{"formula": "Ba₃LuV₂O₉", "sg": "P6₃/mmc", "xc": "r2SCAN meta-GGA", "largest on-site spin moment [Bohr magnetons]": 0.450}
{"formula": "vanadium(IV) telluride (VTe₂)", "case": "ultrathin sheet", "xc": "revPBE", "largest on-site spin moment [Bohr magnetons]": 1.055}
{"formula": "Ag6MnO4", "sg": "P63mc", "case": "on the lattice of Na6MnO4", "xc": "r2SCAN meta-GGA", "largest on-site spin moment [Bohr magnetons]": 1.831}
{"formula": "Cr₂I₂ClBr₃", "case": "ultrathin sheet", "xc": "GGA-PBE", "largest on-site spin moment [Bohr magnetons]": 2.794}
{"formula": "MnFeP2O8", "sg": "Pmc21", "xc": "PBE+U", "largest on-site spin moment [Bohr magnetons]": 4.340}
{"formula": "pyrochlore In₂Mn₂O₇", "xc": "r2SCAN meta-GGA", "largest on-site spin moment [Bohr magnetons]": 2.970}
{"formula": "Sr₂WMoO₆", "sg": "Fm-3m", "xc": "HSE06 hybrid DFT", "remark": "doubtful: differences from other cells or methods may come from unequal k-meshes, smearings or other settings", "largest on-site spin moment [Bohr magnetons]": 1.367}
{"formula": "Na₃Ni₃CrO₈", "sg": "R-3m", "xc": "r2SCAN meta-GGA", "largest on-site spin moment [Bohr magnetons]": 2.150}
{"formula": "ZnNiO₂", "sg": "C2/m", "xc": "GGA-PBEsol", "remark": "not the ground state", "largest on-site spin moment [Bohr magnetons]": 1.520}
{"formula": "CePb₂TaO₆", "sg": "R3", "xc": "MS2", "largest on-site spin moment [Bohr magnetons]": 0.897}
{"formula": "Li₂MgFeF₇", "sg": "Ima2", "xc": "PBE+U", "largest on-site spin moment [Bohr magnetons]": 4.440}
{"formula": "BaCr₄Bi₁₂", "sg": "Immm", "xc": "GGA-PBE", "largest on-site spin moment [Bohr magnetons]": 3.150}
{"formula": "Ce₃TaO₆Cl₃", "sg": "P6₃/m", "xc": "GGA-PBEsol", "largest on-site spin moment [Bohr magnetons]": 0.660}
{"formula": "Ti₃VO₈", "sg": "Cmmm", "case": "biaxially strained by +1.2% in the (001) plane", "xc": "TPSS", "largest on-site spin moment [Bohr magnetons]": 0.865}
{"formula": "MnFeGa", "sg": "P6₃/mmc", "xc": "GGA-PBEsol", "largest on-site spin moment [Bohr magnetons]": 2.282}
{"formula": "VCuI2F", "sg": "C2/m", "case": "at 3 GPa", "xc": "HSE03", "remark": "doubtful: differences from other cells or methods may come from unequal k-meshes, smearings or other settings", "largest on-site spin moment [Bohr magnetons]": 2.064}
{"formula": "Pb2FeNbO6", "sg": "Pmm2", "xc": "GGA-PBEsol", "largest on-site spin moment [Bohr magnetons]": 3.537, "expt.": "PbFe0.5Nb0.5O3 (alloy, rhombohedral perovskite, R3): ordered moment = 2.55 μB (polycrystal, for Fe, 4.2 K, neutron diffraction)"}
{"formula": "ordered MnS₀.₅Se₀.₅", "sg": "P3m1", "case": "(10-10) plane strained biaxially by +1.6%, remaining dimensions unchanged", "xc": "GGA-PBE", "remark": "not the ground state", "largest on-site spin moment [Bohr magnetons]": 4.750, "elastic strain energy [meV atom⁻¹]": 4.106, "mean in-plane stress (negative in compression) [GPa]": 1.770}
{"formula": "Sc₅Co₂C₇", "sg": "Cmmm", "xc": "GGA-PBE", "largest on-site spin moment [Bohr magnetons]": 0.000}
{"formula": "H4MnO2BrCl", "sg": "Cm", "xc": "GGA-PBE", "largest on-site spin moment [Bohr magnetons]": 4.114}
{"formula": "orthorhombic iron monoselenide", "sg": "Cmme", "case": "biaxially strained by +0.75% in the (001) plane", "xc": "HSE06 hybrid DFT", "largest on-site spin moment [Bohr magnetons]": 3.188}
{"formula": "manganese silicon nitride (MnSiN₂)", "sg": "Pna2₁", "case": "FM ordering", "xc": "vdW-DF-cx", "largest on-site spin moment [Bohr magnetons]": 4.438}
{"formula": "Rb₂CoBi₂", "sg": "Cmcm", "xc": "GGA-PBE", "largest on-site spin moment [Bohr magnetons]": 1.240}
{"formula": "CsVMo₂O₈", "sg": "P-3m1", "xc": "GGA-PBEsol", "largest on-site spin moment [Bohr magnetons]": 1.530}